Computed values

At the GGA-PBEsol level, PbAl2HfO6 in I-42m (at 10 GPa) shows a (V − V_0)/V_0 of -4.478 %.